Compound  Symmetry  Theory  Remark  Result
MgCu2-type SrAl$_2$(100)  Fd$\bar{3}$m, #227  DFT (r2SCAN)  -  work function 2.87 eV
Al$_4$SiO$_8$  C2/m, #12  DFT (r2SCAN)  -  energy of formation -3.19 eV/atom
Ba$_4$BiSbO  I4mm, #107  r²SCAN+rVV10  -  density 5.80 g/cm³; energy above competing phases -3 meV/atom; cohesive energy 4.22 eV/atom
Tm$_2$IrGa$_3$  P6$_3$/mmc, #194  DFT (r2SCAN)  4f moments left out  net moment 0.00 μB/atom
Sc$_2$V$_2$C$_3$  P4/mmm, #123  DFT (r2SCAN)  -  largest atomic moment 0.86 μB; magnetisation 0.00 T; size of the spin polarisation at Fermi level 0.00 %; lead of parallel spins over the best other order -50 meV per magnetic atom
Ba$_2$Se$_3$  C2/m, #12  hybrid DFT (HSE06)  -  calculated least direct gap 2.20 eV
Ba$_2$CdS$_3$  Pnma, #62  DFT (r2SCAN)  -  electronic permittivity by r2SCAN 5.03
CuMg$_2$InSe$_4$  Cm, #8  r²SCAN+rVV10  -  bulk modulus 55 GPa